| Formula | Case | Method | Result |
|---|---|---|---|
| gas-phase ligand exchange Co(Me-amd)2 + AlCl3 → Co(Me-amd)Cl + Al(Me-amd)Cl2 | Me-amd: N,N'-dimethylacetamidinate | ωB97X-D3(BJ) | Co-N distance (reacting bond in the first reactant) 2.03 Å; Co-N Mayer bond order (reacting bond in the first reactant) 1.08; Hirshfeld charge on the Co in the first reactant 0.37 e; Al-Cl distance (reacting bond in the second reactant) 2.07 Å; Al-Cl Mayer bond order (reacting bond in the second reactant) 1.27; Hirshfeld charge on the Al in the second reactant 0.54 e |
| the gas-phase protolysis Co(EtCp)2 + N2H4 → Co(NH2NH)(EtCp) + EtCpH | EtCpH: 1-ethylcyclopentadiene | ωB97X-D3(BJ) | Co-N distance (new bond in the first product) 1.84 Å; Co-N Mayer bond order (new bond in the first product) 1.42; Hirshfeld charge on the Co in the first product 0.11 e; H-C distance (new bond in the second product) 1.11 Å; H-C Mayer bond order (new bond in the second product) 0.92 |